First-principles data

When an O atom (neighbours Ga at 1.84 Å (which has 4 O), In at 2.23 Å (4 O), Zn at 2.35 Å (5 O), In at 2.40 Å (6 O); 5.22 Å from the defect) at an O vacancy holding one H (charge 0; as H on metal; the missing O was bonded to 3 In; nearest metals In at 2.0 Å, In at 2.2 Å, In at 2.3 Å, Zn at 3.1 Å and In at 3.1 Å) in InGaZnO4 (amorphous) is calculated with LAK on r2SCAN geometries (remark: not checked against measurements; a learned potential made the glass; the structure isn't a minimum in HSE06; it may ionize in a larger cell; this form is never the stable one in HSE06), the ¹⁷O a_iso is -39.0 MHz, the ¹⁷O hyperfine principal value (smallest in magnitude) is -31.4 MHz, the principal value of A(¹⁷O) with the second-largest magnitude is -31.4 MHz and the principal ¹⁷O hyperfine coupling constant of largest magnitude is -54.3 MHz.
When an O atom (neighbours Ga at 1.86 Å (which has 4 O), In at 2.10 Å (4 O), In at 2.27 Å (6 O); 3.09 Å from the defect) at an O vacancy with one H 3.0 Å away (charge 0; as H on metal; the missing O was bonded to 2 In, 1 Ga and 1 Zn; the metals nearest to the vacant site are In at 1.9 Å, In at 2.0 Å, In at 2.6 Å, In at 2.9 Å and In at 3.4 Å) in non-crystalline In–Ga–Zn oxide with [In]:[Ga]:[Zn] = 2:3:1 is calculated with LAK on r2SCAN geometries (remark: not checked against measurements; a learned potential made the glass; the structure isn't a minimum in HSE06; this form is never the stable one in HSE06), the ¹⁷O a_iso is -77.0 MHz, the ¹⁷O hyperfine principal value (smallest in magnitude) is -60.0 MHz, the principal value of A(¹⁷O) with the second-largest magnitude is -61.0 MHz and the principal ¹⁷O hyperfine coupling constant of largest magnitude is -109 MHz.
When an O atom (neighbours Ga at 1.88 Å (which has 3 O), Ga at 1.88 Å (5 O), In at 2.13 Å (5 O); 3.28 Å from the defect) at an O vacancy holding one H (charge 0; as H on metal; the missing O was bonded to 2 Ga and 1 Zn; nearest metals Ga at 2.0 Å, Zn at 2.0 Å, Ga at 2.1 Å, Ga at 3.4 Å and Zn at 3.9 Å) in non-crystalline In–Ga–Zn oxide with [In]:[Ga]:[Zn] = 1:3:2 is calculated with DFT (r2SCAN) (remark: not checked against measurements; a learned potential made the glass; this form is never the stable one in HSE06), the ¹⁷O a_iso is -70.2 MHz, the ¹⁷O hyperfine principal value (smallest in magnitude) is -60.9 MHz, the principal value of A(¹⁷O) with the second-largest magnitude is -61.6 MHz and the principal ¹⁷O hyperfine coupling constant of largest magnitude is -88.1 MHz.
When an O atom (neighbours Zn at 1.96 Å (which has 4 O), Zn at 2.13 Å (4 O), In at 2.17 Å (5 O), In at 2.30 Å (4 O); 2.91 Å from the defect) at an O vacancy with one H 2.4 Å away (charge 0; as H on metal; the missing O was bonded to 2 In and 2 Zn; the metals nearest to the vacant site are In at 1.8 Å, In at 2.0 Å, In at 2.5 Å, Zn at 2.5 Å and Zn at 2.8 Å) in non-crystalline In–Ga–Zn oxide with [In]:[Ga]:[Zn] = 5:1:6 is calculated with HSE06 on r2SCAN geometries (remark: not checked against measurements; a learned potential made the glass; it may ionize in a larger cell; this form is never the stable one in HSE06), the ¹⁷O a_iso is -64.7 MHz, the ¹⁷O hyperfine principal value (smallest in magnitude) is -54.5 MHz, the principal value of A(¹⁷O) with the second-largest magnitude is -54.7 MHz and the principal ¹⁷O hyperfine coupling constant of largest magnitude is -84.8 MHz.
We ran DFT (r2SCAN) on an O atom (neighbours Ga at 1.84 Å (which has 3 O), Ga at 1.86 Å (4 O), Zn at 2.02 Å (4 O); 2.68 Å from the defect) at an O vacancy holding one H (charge 0; as H on metal; the missing O was bonded to 2 Ga and 2 Zn; nearest metals Ga at 1.8 Å, Zn at 1.8 Å, Zn at 2.5 Å, Ga at 2.6 Å and Zn at 3.3 Å) in amorphous In-Ga-Zn oxide (In:Ga:Zn = 1:1:4) (remark: not checked against measurements; a learned potential made the glass; it may ionize in a larger cell; this form is never the stable one in HSE06) and found that its ¹⁷O a_iso is -56.4 MHz, its ¹⁷O hyperfine principal value (smallest in magnitude) is -43.5 MHz, its principal value of A(¹⁷O) with the second-largest magnitude is -43.8 MHz and its principal ¹⁷O hyperfine coupling constant of largest magnitude is -82.0 MHz.